Within transition-state theory with Eckart tunneling on ωB97M-V//ωB97X-D3(BJ), the homogeneous gas-phase silylation step SiH<sub>2</sub>I<sub>2</sub> + SiH<sub>2</sub>Cl<sub>2</sub> → SiHCl<sub>2</sub>SiHI<sub>2</sub> + H<sub>2</sub> (remark: not checked against measurements) is found to have a log10 of the rate constant in cm³ molecule⁻¹ s⁻¹ (100 °C, high-pressure limit) of -51.7, a log10 of the rate constant in cm³ molecule⁻¹ s⁻¹ (200 °C, high-pressure limit) of -44.0, a log10 of the rate constant in cm³ molecule⁻¹ s⁻¹ (300 °C, high-pressure limit) of -38.9 and a log10 of the rate constant in cm³ molecule⁻¹ s⁻¹ (400 °C, high-pressure limit) of -35.3. The band of the Si-O stretch of OH bonded to Si (the higher in wavenumber of 2 such; one mode per cell) at the reacting site after the step O-Ru(C5H5)(CO)2* + H2O → O-Ru(OH)(CO)2* + CpH (earlier: RuCpEt(CO)2 binds at O-H and loses Et as C2H6) on SiO<sub>2</sub>(101) (α-cristobalite, 4.9 single silanols/nm²) (1.6 nm² surface cell) was studied in r2SCAN+rVV10 (remark: such values missed their lab check in r2SCAN+rVV10; the product may have lower forms), where its harmonic wavenumber equals 977 cm-1 and its harmonic wavenumber with D in place of H equals 973 cm-1. Within HSE06-D3(BJ)//r2SCAN+rVV10, the reaction Hf(CH3COO)4* → Hf vacancy + Hf(CH3COO)4(g) at a top Hf atom (originally bonded to 6 F; already out on the surface, 6.3 Å from its lattice site) on HfO<sub>2</sub>(-111) (monoclinic, fluorinated surface, 18.3 F/nm²) (reconstructed surface, 1.31 nm² cell) (remark: not checked against measurements; crowded by its periodic images; includes a rearrangement of the surface; the surface has many rebuilt forms, and lower ones may exist; the surface is metastable, as it has a lower form) is found to have a desorption energy of the etch product of 4.42 eV. An O atom (bonded to 4 In; 2.82 Å from the defect) at an O vacancy (charge +2; the missing O was bonded to 1 In and 3 Zn; nearest metals Zn at 2.2 Å, In at 2.2 Å, Zn at 2.3 Å, Zn at 2.3 Å and In at 2.8 Å) in amorphous phase of In-Ga-Zn-O with 5:1:3 cation stoichiometry was studied in r²SCAN (remark: not checked against measurements; a learned potential made the glass; without the cell's charged background, about 0.2 eV higher per unit of positive charge; with the core hole its sign may differ), where its initial-state O 1s binding-energy shift (relative to its element's mean in the defect-free film) equals 0.22 eV and its initial-state O 1s binding-energy shift (relative to the same atom without the defect) equals 0.20 eV. Ag on Cd's site in zinc-blende CdTe in F-43m (net spin 1 μB at charge 0 and 0 μB at charge -1) was studied in DD-r2SCAN, where its transition level above valence band (0/-1) equals 0.27 eV and its transition level below conduction band (0/-1) equals 1.53 eV. As measured, CdTe (F-43m) has a defect level above the valence band of 108 meV (for Ag, substitutional acceptor, photoluminescence) and a defect level above the valence band of 107.5 meV (for Ag, acceptor on Cd site, 1s3/2 ground state). A C atom occupying an In lattice site in wurtzite InN (q = +1, C relaxed off-site, no electron–phonon scattering, defect density 1e20 cm⁻³) was studied in PBEsol (partly with r2SCAN force constants) + T-matrix and Boltzmann transport (remark: the same calculation in r2SCAN missed its lab check on dopants that give free carriers; the defect's scattering is probably a little low; from a small supercell, whose images affect the defect strongly; the host's gap nearly or wholly closes in this functional), where its lattice thermal conductivity at 300 K (perpendicular to c) equals 23.1 W/(m K) and its lattice thermal conductivity at 300 K (along c) equals 28.7 W/(m K). Within RPBE//rev-vdW-DF2, the reaction Ti(N(CH3)2)4* → Ti(CH3NCH2)(N(CH3)2)3* + H* on Si-terminated C54-TiSi2(111) precovered with 5.5 I per nm² (1.82 nm² cell) (remark: the barrier may be too high, as the path starts above the reactants' lowest state; it binds differently on the clean surface) is found to have an energy of the transition state less that on the clean surface, both relative to the gas of 0.14 eV. A Zn atom (neighbours O at 1.84, 1.86 and 2.05 Å; nearest metal Zn at 2.67 Å; 2.53 Å from the defect) at an O vacancy (charge +2; the missing O was bonded to 2 Ga and 1 Zn; nearest metals Ga at 2.0 Å, Ga at 2.1 Å, Zn at 2.5 Å, Ga at 3.3 Å and Ga at 3.4 Å) in amorphous oxide of Ga and Zn in the atomic ratio 1:1 was studied in LAK ΔSCF on r2SCAN geometries (remark: not checked against measurements; a learned potential made the glass; without the cell's charged background, about 0.2 eV higher per unit of positive charge), where its core-level Zn 2p binding-energy shift (relative to its element's mean in the defect-free film) equals 0.99 eV. The Hf–vacancy complex (Hf<sub>Al</sub>–V<sub>N</sub>) in w-AlN (charge +1, spin 1/2, about Cs symmetry, nucleus: Al with 3 N at 1.88 to 1.91 Å, 3.01 Å from the atom with the most spin, mean of 2 alike) was studied in PBEsol on HSE06 geometries (remark: the isotropic part lacks core polarization), where its isotropic ²⁷Al hyperfine coupling a equals 142 MHz and its axial ²⁷Al hyperfine coupling b (A∥ = a + 2b) equals 12.5 MHz. La on Mg's site in MgZn3Se4 in P-43m (an ordered alloy) was studied in r2SCAN with HSE06 band edges + a hydrogenic model with r2SCAN's band mass (remark: less sure for a partly filled d or f shell; the host's gap may be too narrow; this method missed its lab check), where its transition level above valence band (+1/0) equals 2.61 eV and its transition level below conduction band (+1/0) equals 0.03 eV. Within HSE06 ΔSCF, an O atom (bonded to 2 Si at 1.60 to 1.62 Å with an angle of 123°; 5.4 Å from the defect's centre; 3.3 Å into the amorphous SiO2 from the other interface) at interstitial H (charge -1; 3.5 Å into the amorphous SiO2 from the interface) in a stack of nitrided SiO2 on 4H-SiC(11-20) (remark: atoms' shifts narrowly missed their lab check; one small model of the interface) is found to have a core-level O 1s binding-energy shift (relative to the mean line inside the amorphous SiO2 without the defect) of -0.71 eV. Within rev-vdW-DF2, substitutional Ir at a site 1.2 Å below the Cu(110) surface is found to have a height of Ir above the clean surface's top atoms of -1.13 Å, a displacement of Ir from the lattice site of 0.03 Å, a distance from Ir to the nearest Cu of 2.53 Å, a Bader charge of Ir of -0.55 e and a largest displacement of a host atom of 0.06 Å. Within rev-vdW-DF2, CH<sub>3</sub>CHCH<sub>2</sub>/Ir(100) is found to have a zero-point energy change on adsorption of 0.02 eV, a net Bader charge on the adsorbate of -0.06 e, a work function change on adsorption (one adsorbate per 1.19 nm²) of -0.54 eV and a highest harmonic wavenumber of the adsorbate of 3010 cm-1. The Lu–W complex (Lu<sub>Hf</sub>–W<sub>Hf</sub>) in monoclinic HfO<sub>2</sub> (charge 0, spin 1/2, about C1 symmetry, nucleus: O with 1 W at 1.96 Å, 1 Hf at 2.04 Å and 1 Lu at 2.17 Å, 1.96 Å from the atom with the most spin) was studied in PBEsol on HSE06 geometries, where its isotropic ¹⁷O hyperfine coupling a equals 1.85 MHz, its axial ¹⁷O hyperfine coupling b (A∥ = a + 2b) equals -3.86 MHz, its quadrupole coupling eQVzz/h of ¹⁷O equals -2.61 MHz and its net spin on the atom (in its Voronoi cell) equals 0.031 electrons. the reaction AlH(CH<sub>3</sub>)<sub>2</sub>Cl(a) + Cu(a) → AlH(CH<sub>3</sub>)Cl(a) + Cu(CH<sub>3</sub>)(a) on Al/Cu-terminated (101) θ-CuAl<sub>2</sub> was studied in r2SCAN+rVV10//rev-vdW-DF2 (remark: this method puts whole depositions too far uphill; a bond is so stretched that an adsorbate may be little more than its pieces), where its reaction energy (each species adsorbed separately) equals 0.29 eV. Within HSE, the H–H complex (H<sub>i</sub>–H<sub>i</sub>) in beta-Si<sub>3</sub>N<sub>4</sub> in P6<sub>3</sub>/m, No. 176 (total magnetization (μB): 1 for q = -1, 0 for q = -2, metastable minimum for q = -2) (remark: one charge is never the lowest (negative U); the pair isn't bound at some charges) is found to have a mass-weighted displacement ΔQ between the charge states (-1/-2) of 2.58 amu^½ Å and a largest displacement of an atom between the charge states (-1/-2) of 0.27 Å. An O atom (bonded to 2 In and 1 Ga; to 3 In and 1 Ga without the defect; 1.77 Å from the defect) at an O vacancy (charge +2; the missing O was bonded to 2 In and 1 Ga; nearest metals Ga at 2.0 Å, In at 2.5 Å, In at 3.0 Å, In at 3.2 Å and Ga at 3.4 Å) in amorphous oxide of In and Ga in the atomic ratio 3:1 was studied in HSE06 on r2SCAN geometries (remark: such values missed their lab check; a learned potential made the glass; includes a lasting rearrangement of the glass), where its quadrupole coupling C_Q of ¹⁷O equals 4.66 MHz. A Si atom occupying an As lattice site in cubic ordered In<sub>0.25</sub>Al<sub>0.75</sub>As in P-43m, No. 215 (alloy with an ordered atomic arrangement) was studied in HSE (remark: a further charge may be stable; not checked against measurements), where its highest stable charge equals 0.00 e and its lowest stable charge equals -1 e. Within RPBE//r2SCAN+rVV10, the reaction GeH3SiH3(g) → GeH2SiH3* + H* (dissociative adsorption) at facing atoms of two dimer rows (bare Si and bare Si) on bare Si(001) slab with 2×1 surface periodicity (cell area 2.36 nm²) (remark: not checked against measurements) is found to have an adsorption energy before reaction (negative if bound) of 0.06 eV. An N atom (bonded to 2 C and Ta; accepting an H bond from O; one of 2 alike) of intact adsorbed Ta(NMe2)5 on amorphous InGaZnO<sub>4</sub> bearing 6.9 OH groups per square nanometer (coverage = 0.86/nm2) was studied in HSE06 ΔSCF on r2SCAN+rVV10 geometries (remark: not checked against measurements; one small patch, and a learned potential made the glass; the surface is metastable, as it has a lower form; at best metastable, as a reacted form is lower), where its core-level N 1s binding-energy shift (relative to N bonded to 2 C and Ta in gaseous Ta(NMe2)5, a mean over 5 such atoms) equals -0.02 eV. Within rev-vdW-DF2, the reaction HF* → F* + H* on Ru/Si-terminated CsCl-type RuSi(110) precovered with 14.4 F per nm² (supercell area of 0.97 nm²) (remark: the layer has a lower arrangement that the search missed; the surface itself rearranges; counts from the reactant's rearranged layer; the search may have missed a lower arrangement of the layer; may include a further rebuilding of the surface; the layer is metastable) is found to have a F-H distance in the transition state (breaking bond) of 1.40 Å, a magnitude of the transition state's imaginary frequency (rigid slab) of 794 cm-1, a net Bader charge on the adsorbate in the transition state of -0.42 e and a zero-point correction to the forward barrier of -0.17 eV. An O atom (bonded to 2 Ga and 2 Zn; to 1 Ga and 3 Zn without the defect; 2.31 Å from the defect) at an O vacancy (charge 0; the missing O was bonded to 2 Ga and 1 Zn; nearest metals Ga at 1.3 Å, Ga at 1.5 Å, Zn at 2.6 Å, Zn at 3.1 Å and Zn at 3.1 Å) in amorphous oxide of Ga and Zn in the atomic ratio 1:5 was studied in HSE06 on r2SCAN geometries (remark: such values missed their lab check; a learned potential made the glass), where its quadrupole coupling C_Q of ¹⁷O equals -3.89 MHz. wurtzite AlN with Sb on 4.17% of the cation sites (stress-free, one quasi-random Al46Sb2N48 cell, uniform polarization reversal through the layered hexagonal structure) was studied in DFT-LDA (remark: not checked against measurements), where its energy of the reversed state relative to the start, with the dopants left in place equals -1.4 meV per formula unit. Within r2SCAN molecular dynamics, the recoil ejection of TiO from the surface of initially clean TiN(100) with 8.4/nm² of its N exchanged for O (outward-normal kick to the whole TiO group incl. shared ligands, 2 Ti-N, 2 Ti-O and 4 O-Ti bonds to the surface, Ti 0.36 Å below the highest atom, 0.71 nm² cell, 0 K) (remark: not checked against measurements; the threshold for a recoil of one of its atoms alone could be quite different) is found to have a threshold recoil energy of 10.0 eV and a ratio of the threshold recoil energy to the frozen-atom removal energy of 0.93. Al on B's site in h-BN in P63/mmc (at the measured lattice, charge -1, spin 1/2, about Cs symmetry, nucleus: N with 3 B at 1.44 to 1.50 Å, 1.5 Å from the atom with the most spin) was studied in HSE (remark: this charge is never the stable one), where its principal ¹⁴N hyperfine value (smallest in size) equals 21.5 MHz, its principal ¹⁴N hyperfine value (middle in size) equals 21.9 MHz, its principal ¹⁴N hyperfine value (largest in size) equals 33.8 MHz and its core-polarization part of the isotropic ¹⁴N hyperfine coupling equals -3.19 MHz. Within HSE, nitrogen vacancy near the Al<sub>2</sub>SiO<sub>5</sub>/GaN(0001) interface (6.2-Å depth in GaN relative to interface 2, (000-1) (N-polar) GaN face adjoining Al<sub>2</sub>SiO<sub>5</sub>, bonded to 4 Ga atoms) (remark: one site in one model) is found to have a net spin moment (charge state -1) of 0.00 μB and a shortest distance across the vacancy, Ga-Ga (charge state -1) of 2.61 Å. Within PBEsol ΔSCF on r2SCAN geometries, an O atom (bonded to 3 W at 2.08 to 2.29 Å and 1 Zr at 2.22 Å; 1.4 Å from the defect's centre; 0.3 Å outside the electrode's outer plane that the polarization points towards) at a W vacancy (in the electrode's outer plane that the polarization points towards) in a stack of orthorhombic Hf<sub>0.5</sub>Zr<sub>0.5</sub>O<sub>2</sub> sandwiched between W(001) electrodes with 6.0 additional O atoms/nm² (remark: atoms' shifts narrowly missed their lab check; one small model of the interface; the stack has a lower, rebuilt form; includes a wider rearrangement of the stack; atoms move off their sites; the shift's zero is unsure by a few tenths of an eV) is found to have a core-level O 1s binding-energy shift (relative to the mean line 3 to 5.5 Å from the metal in the orthorhombic Hf0.5Zr0.5O2 without the defect) of -0.18 eV, an initial-state part of the O 1s shift (relative to the mean line 3 to 5.5 Å from the metal in the orthorhombic Hf0.5Zr0.5O2 without the defect) of 0.78 eV and a final-state (screening) part of the O 1s shift (relative to the mean line 3 to 5.5 Å from the metal in the orthorhombic Hf0.5Zr0.5O2 without the defect) of -0.96 eV. The etch reaction CuBr(s) + Hacac(g) → Cu(acac)(g) + HBr(g) of CuBr in its bulk form in F-43m was studied in ωB97M-V//r2SCAN+rVV10 (remark: only r2SCAN+rVV10 has a lab check's verdict), where its overall reaction energy per atom removed equals 2.84 eV. Within harmonic transition-state theory on r2SCAN+rVV10//rev-vdW-DF2, the reaction Ti(N(CH3)2)2Cl2* → Ti(CH3NCH2)(N(CH3)2)Cl2* + H* on Al-terminated Al3Ti(110) precovered with 5.0 C2H5 per nm² (1.4 nm² cell) (remark: the same calculation in rev-vdW-DF2 missed its lab check on clean surfaces' barriers; the barrier may be too high, as the path starts above the reactants' lowest state; the program warned about an electronic state; the layer rearranges into a higher form than its reference, and a lower one may exist; may be too fast, as any rise to the separated fragments isn't counted) is found to have a log10 of the forward rate constant in s⁻¹ (200 °C) of -7.2, a log10 of the forward rate constant in s⁻¹ (300 °C) of -3.5, a log10 of the forward rate constant in s⁻¹ (400 °C) of -1.0 and a log10 of the reaction probability per collision from the gas (300 °C, if the layer doesn't block it) of -17.1. The reaction O-H* + O-Ti(OMe)3* → (O)2Ti(OMe)2* + MeOH (later ligand exchange; following O-H* + Ti(OMe)4 → O-Ti(OMe)3* + MeOH; the grafted Ti is bonded to one O and one OH of the surface) on OH-terminated anatase TiO<sub>2</sub>(001) with 4.7 terminal OH groups per nm² (1.28 nm² supercell) was studied in r2SCAN+rVV10 (remark: not checked against measurements; may be largely strain), where its reaction energy (to the adsorbed products, before desorption) equals 0.63 eV. the reaction Zr(N(CH3)2)3(Cp)* → Zr(cyclo[CCHCHCHCH])(N(CH3)2)3* + H* on Al-terminated D023-ZrAl3(110) was studied in RPBE//rev-vdW-DF2 (remark: the reactant is unbound in this method, so this means little), where its activation barrier from the adsorbed reactant equals 0.83 eV. interstitial O near the interface of amorphous HfO2 on amorphous InGa3Zn2O8 (4.1 Å into the amorphous HfO2 from interface 2, bonded to 2 Hf + 1 O at charge 0, bonded to 5 Hf at charge -2) was studied in HSE (remark: one site in one model; not converged with the cell's size; its depth differs with its charge; this method missed its lab check), where its transition level above valence band of amorphous InGa3Zn2O8 (0/-2) equals 1.77 eV, its transition level below conduction band of amorphous InGa3Zn2O8 (0/-2) equals 1.09 eV, its transition level above valence band of amorphous HfO2 (0/-2) equals 1.68 eV and its transition level below conduction band of amorphous HfO2 (0/-2) equals 3.87 eV.